{"compound": "Ta6O", "space_group": "C2/m", "method": "r²SCAN", "net magnetization [μ_B/atom]": 0.0}
{"compound": "Ho3Sr2Se6", "space_group": "C2/m", "method": "r2SCAN+rVV10", "remark": "4f moments left out", "net magnetization [μ_B/atom]": 0.0}
{"compound": "CaGeO3", "space_group": "I41/a", "method": "r2SCANh", "net magnetization [μ_B/atom]": 0.0}
{"compound": "InBi", "space_group": "P63mc", "method": "HSE06+D3", "net magnetization [μ_B/atom]": 0.0}
{"compound": "ScSeS", "space_group": "P-1", "method": "r2SCAN+rVV10", "net magnetization [μ_B/atom]": 0.0}
{"compound": "BiBaSb", "space_group": "P21/m", "method": "vdW-DF-cx", "net magnetization [μ_B/atom]": 0.0}
{"compound": "V5TiC6", "space_group": "C2/m", "method": "r²SCAN", "net magnetization [μ_B/atom]": 0.0}
{"compound": "MnLi5F8", "space_group": "Cmmm", "method": "r2SCAN+U", "remark": "the magnetic order is undecided", "net magnetization [μ_B/atom]": 0.3}
{"compound": "GaIn3Rh4", "space_group": "Im-3m", "method": "r2SCAN+rVV10", "net magnetization [μ_B/atom]": 0.0}
{"compound": "AlLa5Si2O13", "space_group": "Pm", "method": "r²SCAN", "net magnetization [μ_B/atom]": 0.0}
{"compound": "Cu2SiS3", "space_group": "Cmc21", "method": "r²SCAN", "net magnetization [μ_B/atom]": 0.0}
{"compound": "ScBiTeO6", "space_group": "P-31c", "method": "r2SCAN+rVV10", "net magnetization [μ_B/atom]": 0.0}
{"compound": "Bi4Sn2Tl3", "space_group": "Cccm", "method": "r2SCAN+rVV10", "net magnetization [μ_B/atom]": 0.0}
{"compound": "Sc8C3OS4", "space_group": "R-3m", "method": "GGA-PBEsol", "net magnetization [μ_B/atom]": 0.0}
{"compound": "ZrGeSi", "space_group": "P-6m2", "method": "r²SCAN", "net magnetization [μ_B/atom]": 0.0}
{"compound": "CrLaO4Cl", "space_group": "P21/c", "method": "r2SCAN+U", "net magnetization [μ_B/atom]": 0.0}
{"compound": "Ga3Ti7Hf3Sb3", "space_group": "P-62m", "method": "r²SCAN", "net magnetization [μ_B/atom]": 0.0}
{"compound": "Nb7Li3O19", "space_group": "P63/m", "method": "r2SCAN+rVV10", "net magnetization [μ_B/atom]": 0.0}
{"compound": "Sr2Ga2S5", "space_group": "Pbca", "method": "r2SCAN+rVV10", "net magnetization [μ_B/atom]": 0.0}
{"compound": "TaNd3O7", "space_group": "Cmcm", "method": "r2SCAN+rVV10", "remark": "4f moments left out", "net magnetization [μ_B/atom]": 0.0}
{"compound": "Co5Fe5Mo2Y", "space_group": "P-1", "method": "r²SCAN", "net magnetization [μ_B/atom]": 1.5}
{"compound": "Ge2Te3", "space_group": "P-31m", "method": "r2SCAN+U+rVV10", "net magnetization [μ_B/atom]": 0.0}
{"compound": "Bi2O2BrCl", "space_group": "P4/nmm", "method": "r2SCAN+D4", "net magnetization [μ_B/atom]": 0.0}
{"compound": "HfSc2N3", "space_group": "I4/mmm", "method": "r²SCAN", "net magnetization [μ_B/atom]": 0.0}